Relaxed structures from a DFT study of interstitial Be at the Ga core of the 30° Shockley partial in GaSb (F-43m)

They can include metastable forms and reference structures, such as a clean host or a free molecule. Learned potentials proposed many of the starting structures, and made any amorphous part.

The defect in the dipole's cell (BeGa288Sb288, charge -2), relaxed in r2SCAN:
577
Lattice="23.1983 -21.2788 1.0439 21.9976 21.2788 -0.9209 0 0 17.3492" pbc="T T T"
Sb 13.518 10.185 -0.388
Ga 31.073 11.064 -0.306
Sb 18.604 6.636 -0.188
Sb 26.128 6.622 -0.16
Ga 21.112 7.511 -0.154
Ga 28.622 7.503 -0.22
Sb 21.086 10.167 -0.168
Sb 28.591 10.154 -0.222
Ga 23.591 11.046 -0.163
Ga 16.041 11.058 -0.241
Sb 16.072 13.723 -0.215
Ga 26.092 14.588 -0.159
Sb 23.71 3.082 -0.069
Ga 18.672 3.981 -0.108
Ga 26.201 3.969 -0.1
Sb 23.594 13.702 -0.127
Ga 18.594 14.597 -0.137
Sb 26.12 17.243 -0.077
Sb 18.661 17.254 -0.045
Ga 21.181 18.154 -0.018
Sb 21.341 -0.453 0.081
Ga 16.458 0.449 0.076
Ga 23.83 0.429 0.056
Sb 19.004 -3.99 0.237
Sb 14.016 -0.486 0.177
Ga 14.038 -3.145 0.325
Ga 29.066 -3.101 0.263
Sb 34.229 -3.864 0.425
Ga 11.609 -6.825 0.511
Ga 34.212 -6.552 0.532
Sb 11.626 -4.213 0.521
Sb 9.079 -7.585 0.647
Ga 6.608 -3.132 0.781
Ga 36.769 -3.023 0.939
Sb 6.645 -0.457 0.94
Ga 4.209 0.478 1.047
Sb 44.593 -0.46 1.184
Ga 42.119 0.448 1.249
Sb 4.556 3.118 1.288
Ga 7.111 3.985 1.354
Sb 36.921 -0.377 1.488
Sb 7.178 6.647 1.468
Ga 37.312 4.039 1.624
Sb 37.346 6.68 1.662
Ga 9.716 7.505 1.687
Sb 12.363 3.04 1.845
Ga 32.355 7.566 1.804
Sb 32.34 10.204 1.835
Ga 12.256 11.106 1.753
Sb 34.848 3.138 1.891
Sb 14.808 6.634 1.87
Sb 29.885 6.63 1.935
Sb 17.311 10.178 1.941
Sb 10.363 -0.671 2.022
Ga 14.863 3.973 1.976
Ga 29.951 3.974 1.995
Sb 22.372 6.624 2.023
Ga 17.324 7.517 1.967
Ga 24.872 7.504 2.011
Sb 24.841 10.157 2.001
Ga 27.339 11.037 1.956
Ga 19.825 11.053 1.999
Sb 19.842 13.712 2.035
Sb 27.332 13.687 1.989
Sb 32.679 -0.356 2.15
Sb 19.945 3.09 2.082
Sb 27.465 3.087 2.068
Ga 22.444 3.97 2.089
Ga 22.35 14.596 2.054
Sb 22.402 17.253 2.143
Ga 24.908 18.151 2.12
Sb 25.128 -0.458 2.215
Ga 27.617 0.434 2.17
Ga 22.758 -17.266 2.342
Sb 17.611 -0.451 2.304
Ga 12.735 0.439 2.295
Ga 20.097 0.441 2.252
Sb 20.255 -18.167 2.383
Sb 22.831 -14.611 2.426
Ga 25.343 -13.724 2.435
Ga 22.83 -6.644 2.441
Sb 22.771 -3.991 2.373
Ga 17.753 -3.103 2.407
Ga 25.273 -3.11 2.374
Ga 17.841 -13.718 2.497
Sb 17.849 -11.067 2.525
Sb 25.372 -11.065 2.466
Ga 20.348 -10.182 2.473
Ga 27.889 -10.179 2.512
Sb 20.328 -7.528 2.46
Sb 27.89 -7.517 2.487
Ga 15.314 -6.663 2.549
Sb 15.273 -4.012 2.5
Sb 30.38 -3.948 2.469
Ga 32.895 -3.001 2.53
Ga 30.408 -6.613 2.568
Ga 10.336 -3.259 2.629
Be 34.838 0.728 2.612
Sb 32.943 -11.092 2.675
Ga 12.848 -10.22 2.667
Sb 12.834 -7.579 2.703
Sb 35.479 -7.492 2.736
Ga 7.825 -6.715 2.833
Sb 7.842 -4.074 2.895
Ga 38.01 -6.644 2.984
Ga 8.1 0.456 2.999
Sb 38.066 -3.981 3.078
Ga 40.612 -3.126 3.177
Sb 3.047 -0.461 3.221
Ga 0.574 0.454 3.287
Sb 40.883 -0.47 3.4
Sb 8.421 3.073 3.508
Ga 38.429 0.425 3.586
Sb 38.539 3.108 3.75
Ga 10.991 3.882 3.941
Sb 10.992 6.575 3.886
Ga 36.11 7.556 3.851
Sb 13.518 10.185 3.949
Ga 33.613 4.148 4.044
Sb 33.594 6.759 3.972
Ga 13.509 7.504 4.013
Ga 31.09 11.055 4.029
Ga 28.632 7.515 4.112
Sb 28.597 10.166 4.113
Ga 16.037 11.067 4.097
Sb 16.06 13.735 4.126
Sb 16.152 3.09 4.187
Sb 31.192 3.098 4.162
Ga 18.664 3.972 4.233
Ga 26.205 3.97 4.233
Sb 18.596 6.63 4.152
Sb 26.139 6.624 4.175
Ga 21.106 7.509 4.185
Sb 21.086 10.166 4.169
Ga 23.592 11.049 4.174
Sb 23.604 13.707 4.209
Ga 18.584 14.601 4.207
Ga 26.107 14.594 4.177
Ga 31.313 0.425 4.314
Sb 23.715 3.085 4.264
Sb 18.641 17.259 4.305
Sb 26.157 17.253 4.256
Ga 21.158 18.152 4.327
Sb 21.393 -0.453 4.405
Sb 28.834 -0.451 4.372
Ga 16.291 0.446 4.444
Ga 23.877 0.434 4.377
Sb 23.988 -18.163 4.502
Ga 26.51 -17.265 4.511
Ga 21.509 -3.105 4.534
Ga 19.024 -17.267 4.577
Sb 19.082 -14.612 4.647
Sb 26.592 -14.608 4.605
Ga 21.582 -13.723 4.605
Sb 21.6 -11.067 4.638
Ga 24.107 -10.183 4.632
Sb 24.092 -7.527 4.616
Ga 19.075 -6.647 4.632
Ga 26.604 -6.648 4.641
Sb 19.018 -3.995 4.571
Sb 26.55 -3.993 4.563
Ga 29.057 -3.096 4.6
Sb 13.795 -0.483 4.569
Ga 29.118 -13.726 4.672
Sb 29.158 -11.06 4.693
Ga 16.603 -10.186 4.706
Sb 16.583 -7.538 4.701
Ga 14.012 -3.126 4.667
Sb 14.117 -11.09 4.799
Ga 31.683 -10.171 4.818
Sb 31.703 -7.493 4.76
Sb 34.259 -3.868 4.763
Ga 11.546 -6.65 4.858
Ga 34.222 -6.552 4.867
Sb 11.523 -3.982 4.874
Ga 34.875 0.703 4.945
Sb 9.072 -7.577 4.985
Ga 6.668 -3.143 5.11
Sb 6.911 -0.479 5.216
Ga 36.823 -3.063 5.256
Ga 4.412 0.453 5.34
Sb 44.508 -0.459 5.554
Ga 42.03 0.448 5.635
Sb 4.582 3.109 5.616
Sb 37.13 -0.441 5.712
Ga 7.125 3.977 5.675
Sb 7.189 6.643 5.794
Ga 37.319 4.063 5.93
Sb 37.357 6.699 6
Ga 9.723 7.503 6.018
Sb 34.874 3.141 6.092
Ga 12.255 11.105 6.091
Sb 12.325 3.024 6.198
Sb 14.797 6.621 6.213
Ga 32.355 7.566 6.178
Sb 32.34 10.203 6.187
Ga 14.842 3.954 6.323
Ga 29.929 3.99 6.313
Sb 29.878 6.642 6.277
Ga 17.316 7.51 6.304
Ga 24.874 7.502 6.343
Sb 17.309 10.173 6.274
Sb 24.84 10.155 6.336
Ga 19.824 11.049 6.335
Ga 27.337 11.032 6.295
Sb 27.326 13.681 6.334
Sb 32.793 -0.354 6.399
Sb 19.95 3.09 6.416
Sb 27.452 3.087 6.409
Ga 22.447 3.97 6.424
Sb 22.375 6.624 6.357
Sb 19.846 13.708 6.367
Ga 22.355 14.596 6.386
Ga 24.918 18.157 6.444
Ga 20.119 0.441 6.547
Ga 27.587 0.433 6.534
Sb 22.412 17.253 6.47
Sb 17.641 -0.457 6.574
Sb 25.105 -0.458 6.573
Sb 20.243 -18.167 6.729
Ga 22.749 -17.267 6.686
Sb 22.768 -3.991 6.715
Ga 17.755 -3.108 6.731
Ga 25.269 -3.109 6.713
Sb 22.824 -14.61 6.766
Ga 17.85 -13.707 6.831
Ga 25.336 -13.719 6.774
Sb 25.37 -11.061 6.803
Ga 20.351 -10.177 6.814
Sb 20.327 -7.525 6.804
Sb 27.89 -7.517 6.823
Ga 22.829 -6.644 6.781
Sb 15.277 -4.017 6.819
Sb 30.382 -3.95 6.798
Ga 32.891 -2.99 6.839
Ga 12.575 0.429 6.792
Sb 17.853 -11.059 6.866
Ga 27.888 -10.178 6.851
Ga 15.321 -6.668 6.874
Ga 30.409 -6.615 6.9
Sb 32.943 -11.095 7.012
Ga 12.848 -10.225 6.967
Sb 12.838 -7.586 6.967
Sb 35.474 -7.495 7.078
Ga 7.818 -6.725 7.178
Ga 10.305 -3.253 7.153
Ga 38.002 -6.642 7.337
Sb 7.817 -4.087 7.267
Sb 38.048 -3.979 7.445
Ga 40.588 -3.112 7.529
Sb 3.1 -0.452 7.482
Ga 7.93 0.479 7.505
Ga 0.623 0.455 7.567
Sb 10.289 -0.664 7.769
Sb 40.761 -0.449 7.795
Ga 38.272 0.48 7.945
Sb 8.384 3.09 7.863
Sb 38.503 3.14 8.086
Sb 10.983 6.58 8.228
Ga 36.103 7.568 8.188
Ga 10.97 3.891 8.29
Ga 33.643 4.007 8.29
Sb 33.622 6.663 8.304
Sb 13.518 10.184 8.286
Ga 13.504 7.505 8.351
Ga 16.041 11.059 8.434
Ga 31.075 11.061 8.366
Ga 31.402 0.472 8.516
Sb 16.172 3.086 8.52
Sb 31.176 3.119 8.48
Sb 18.604 6.636 8.487
Sb 26.128 6.623 8.514
Ga 21.112 7.511 8.521
Ga 28.621 7.507 8.454
Sb 21.086 10.167 8.507
Sb 28.591 10.157 8.453
Ga 23.591 11.046 8.512
Sb 16.071 13.724 8.46
Sb 23.593 13.702 8.548
Ga 18.593 14.599 8.538
Ga 26.092 14.587 8.516
Sb 23.707 3.082 8.605
Ga 18.673 3.982 8.567
Ga 26.196 3.97 8.573
Sb 26.121 17.242 8.598
Sb 18.659 17.257 8.629
Sb 28.909 -0.445 8.679
Ga 23.828 0.429 8.722
Ga 21.179 18.155 8.657
Sb 24 -18.163 8.832
Ga 26.521 -17.267 8.839
Sb 21.34 -0.453 8.751
Ga 16.459 0.449 8.752
Ga 19.008 -17.269 8.918
Sb 26.597 -14.609 8.934
Ga 21.577 -13.725 8.945
Sb 19.003 -3.99 8.911
Sb 26.554 -3.987 8.897
Ga 21.497 -3.104 8.872
Ga 29.064 -3.095 8.929
Sb 14.017 -0.486 8.852
Sb 19.075 -14.612 8.987
Ga 29.125 -13.737 9.003
Sb 21.601 -11.069 8.975
Sb 29.157 -11.069 9.028
Ga 16.592 -10.187 9.045
Ga 24.108 -10.183 8.971
Sb 16.567 -7.537 9.042
Sb 24.097 -7.527 8.953
Ga 19.061 -6.644 8.972
Ga 26.608 -6.644 8.976
Ga 14.038 -3.145 9
Sb 14.094 -11.064 9.139
Sb 31.694 -7.498 9.098
Sb 34.228 -3.871 9.094
Ga 31.681 -10.176 9.155
Ga 11.609 -6.826 9.185
Ga 34.212 -6.555 9.206
Sb 11.626 -4.213 9.195
Sb 9.08 -7.587 9.32
Ga 6.608 -3.132 9.456
Ga 36.77 -3.04 9.613
Sb 6.645 -0.458 9.615
Ga 4.209 0.478 9.722
Sb 44.587 -0.459 9.86
Ga 42.109 0.445 9.924
Sb 4.556 3.118 9.964
Ga 7.111 3.984 10.029
Sb 36.946 -0.395 10.092
Sb 7.177 6.646 10.143
Ga 37.312 4.053 10.297
Sb 37.35 6.692 10.336
Ga 9.716 7.504 10.361
Ga 12.255 11.102 10.428
Sb 12.364 3.039 10.519
Sb 34.825 3.225 10.498
Sb 14.808 6.634 10.545
Ga 32.358 7.562 10.473
Sb 32.34 10.201 10.507
Sb 29.884 6.636 10.611
Ga 17.325 7.517 10.641
Sb 17.311 10.178 10.616
Ga 27.34 11.036 10.632
Sb 10.363 -0.672 10.697
Sb 27.46 3.088 10.741
Ga 14.864 3.973 10.651
Ga 29.943 3.981 10.671
Sb 22.374 6.623 10.698
Ga 24.874 7.503 10.686
Sb 24.842 10.156 10.676
Ga 19.825 11.053 10.673
Sb 19.842 13.712 10.708
Sb 27.332 13.686 10.665
Ga 22.35 14.596 10.728
Sb 32.518 -0.435 10.766
Ga 27.607 0.434 10.826
Sb 19.946 3.09 10.758
Ga 22.445 3.969 10.766
Sb 22.403 17.253 10.817
Ga 24.908 18.151 10.795
Sb 25.12 -0.458 10.882
Ga 20.1 0.441 10.927
Ga 22.755 -17.269 11.017
Sb 22.769 -3.991 11.047
Ga 25.27 -3.109 11.046
Sb 17.613 -0.451 10.979
Ga 12.736 0.439 10.97
Sb 20.252 -18.169 11.057
Sb 22.828 -14.614 11.101
Ga 25.34 -13.728 11.11
Sb 25.367 -11.07 11.141
Ga 20.349 -10.179 11.148
Sb 20.328 -7.527 11.135
Ga 22.83 -6.644 11.114
Sb 30.351 -3.976 11.14
Ga 17.753 -3.103 11.082
Ga 17.844 -13.71 11.172
Sb 17.851 -11.062 11.2
Ga 27.883 -10.189 11.186
Sb 27.878 -7.529 11.161
Ga 15.315 -6.663 11.224
Ga 30.394 -6.636 11.242
Sb 15.274 -4.012 11.175
Ga 32.861 -3.05 11.193
Sb 32.942 -11.095 11.35
Ga 12.847 -10.221 11.343
Ga 10.337 -3.26 11.303
Ga 34.809 0.707 11.297
Sb 12.834 -7.58 11.378
Sb 35.478 -7.497 11.41
Ga 7.827 -6.717 11.508
Sb 7.843 -4.075 11.569
Ga 38.009 -6.649 11.662
Ga 8.101 0.456 11.674
Sb 38.064 -3.988 11.756
Ga 40.611 -3.126 11.852
Sb 3.046 -0.461 11.896
Ga 0.572 0.453 11.961
Sb 40.877 -0.47 12.081
Ga 38.406 0.391 12.206
Sb 8.422 3.073 12.183
Sb 38.527 3.082 12.413
Ga 36.109 7.555 12.527
Ga 10.992 3.882 12.615
Sb 10.991 6.575 12.561
Sb 13.517 10.184 12.625
Ga 33.618 4.166 12.66
Sb 33.587 6.774 12.656
Ga 13.509 7.504 12.688
Ga 31.092 11.052 12.703
Sb 31.2 3.093 12.823
Sb 18.597 6.629 12.826
Ga 28.634 7.514 12.79
Sb 21.087 10.166 12.843
Sb 28.598 10.165 12.79
Ga 23.592 11.049 12.848
Ga 16.038 11.065 12.773
Sb 16.061 13.733 12.803
Ga 31.243 0.412 12.919
Sb 16.153 3.09 12.861
Sb 23.718 3.085 12.942
Ga 18.665 3.972 12.908
Ga 26.209 3.968 12.911
Sb 26.141 6.623 12.851
Ga 21.107 7.508 12.859
Sb 23.605 13.707 12.883
Ga 18.585 14.598 12.881
Ga 26.108 14.594 12.852
Sb 26.157 17.253 12.931
Sb 28.784 -0.46 13.048
Sb 18.642 17.255 12.978
Ga 21.158 18.152 13.001
Sb 21.396 -0.453 13.081
Ga 16.293 0.446 13.119
Ga 23.881 0.434 13.053
Sb 23.986 -18.164 13.177
Ga 19.01 -17.276 13.247
Ga 26.509 -17.266 13.187
Sb 19.019 -3.995 13.246
Sb 26.54 -3.999 13.237
Ga 21.51 -3.105 13.209
Sb 13.797 -0.483 13.244
Sb 19.077 -14.618 13.321
Sb 26.591 -14.609 13.28
Ga 21.577 -13.728 13.28
Ga 29.117 -13.728 13.347
Sb 21.596 -11.071 13.312
Ga 24.103 -10.187 13.307
Sb 24.087 -7.531 13.291
Ga 26.598 -6.654 13.316
Ga 19.076 -6.647 13.307
Ga 14.012 -3.127 13.342
Ga 29.044 -3.103 13.273
Sb 29.155 -11.064 13.367
Ga 16.603 -10.185 13.382
Sb 16.583 -7.537 13.376
Sb 31.698 -7.499 13.434
Sb 34.247 -3.878 13.43
Sb 14.118 -11.09 13.476
Ga 31.682 -10.176 13.494
Ga 11.546 -6.65 13.533
Ga 34.219 -6.562 13.54
Sb 11.523 -3.982 13.549
Sb 9.073 -7.58 13.66
Ga 6.668 -3.144 13.784
Ga 34.861 0.696 13.805
Ga 36.81 -3.076 13.932
Sb 6.912 -0.48 13.89
Ga 4.412 0.452 14.013
Sb 44.506 -0.459 14.23
Ga 42.028 0.448 14.308
Sb 4.583 3.109 14.291
Sb 37.148 -0.455 14.396
Ga 7.125 3.978 14.35
Sb 7.189 6.644 14.469
Ga 37.331 4.045 14.6
Sb 37.356 6.686 14.673
Ga 9.723 7.503 14.694
Sb 34.854 3.193 14.765
Ga 12.255 11.105 14.767
Sb 12.325 3.024 14.872
Sb 14.797 6.621 14.888
Ga 32.351 7.569 14.859
Sb 17.309 10.171 14.949
Sb 32.339 10.206 14.868
Sb 32.685 -0.391 15.031
Ga 14.842 3.953 14.997
Ga 29.95 3.977 14.987
Sb 22.375 6.623 15.032
Sb 29.88 6.633 14.954
Ga 17.316 7.509 14.979
Ga 24.875 7.502 15.018
Sb 24.84 10.155 15.011
Ga 19.825 11.048 15.01
Ga 27.338 11.032 14.97
Sb 19.847 13.707 15.041
Sb 27.326 13.681 15.009
Sb 19.951 3.09 15.092
Sb 27.464 3.088 15.089
Ga 22.449 3.97 15.1
Ga 22.355 14.595 15.06
Sb 22.413 17.253 15.143
Ga 24.918 18.158 15.118
Sb 17.643 -0.457 15.249
Ga 20.122 0.441 15.224
Ga 27.58 0.435 15.224
Sb 25.102 -0.459 15.256
Sb 20.236 -18.167 15.401
Ga 22.744 -17.268 15.359
Sb 22.822 -14.612 15.441
Ga 25.334 -13.72 15.449
Sb 22.767 -3.992 15.391
Ga 17.756 -3.108 15.406
Ga 25.269 -3.111 15.391
Ga 17.847 -13.712 15.505
Sb 17.852 -11.063 15.54
Sb 25.367 -11.063 15.478
Ga 20.349 -10.18 15.489
Ga 27.886 -10.181 15.526
Sb 20.326 -7.527 15.479
Sb 27.886 -7.52 15.498
Ga 15.321 -6.667 15.549
Ga 22.828 -6.646 15.457
Sb 15.277 -4.017 15.495
Sb 30.37 -3.956 15.472
Ga 32.885 -3.022 15.515
Ga 12.575 0.429 15.466
Ga 12.848 -10.225 15.643
Sb 12.838 -7.585 15.643
Ga 30.405 -6.621 15.575
Sb 32.943 -11.095 15.688
Sb 35.474 -7.493 15.753
Ga 10.305 -3.253 15.827
Ga 7.818 -6.726 15.852
Sb 7.817 -4.087 15.942
Ga 38.002 -6.642 16.014
Sb 38.047 -3.976 16.123
Ga 40.592 -3.12 16.202
Sb 3.102 -0.452 16.155
Ga 0.625 0.455 16.239
Ga 7.93 0.479 16.179
Sb 10.289 -0.664 16.443
Sb 40.773 -0.458 16.473
Sb 8.384 3.09 16.538
Ga 38.283 0.452 16.663
Sb 38.499 3.121 16.765
Sb 10.983 6.58 16.903
Ga 36.11 7.568 16.862
Ga 10.97 3.891 16.965
Ga 33.664 4.022 17.032
Sb 33.626 6.676 16.988
Ga 13.504 7.506 17.026
Sb 16.172 3.086 17.195
Sb 31.199 3.101 17.16
Ga 31.402 0.443 17.253
Ga 34.666 0.809 17.344
Sb 28.904 -0.454 17.369
Sb 24 -18.163 17.505
Ga 26.52 -17.266 17.512
Ga 21.497 -3.104 17.548
Ga 19.005 -17.274 17.593
Sb 26.597 -14.608 17.608
Ga 21.575 -13.728 17.62
Ga 24.107 -10.185 17.647
Sb 24.097 -7.528 17.629
Ga 19.062 -6.644 17.647
Sb 26.555 -3.99 17.574
Sb 19.072 -14.617 17.661
Ga 29.125 -13.735 17.678
Sb 21.6 -11.071 17.65
Sb 29.158 -11.067 17.703
Ga 16.594 -10.186 17.72
Sb 16.568 -7.536 17.717
Ga 26.608 -6.646 17.653
Sb 14.097 -11.064 17.813
Ga 31.682 -10.173 17.83
Sb 31.695 -7.494 17.772
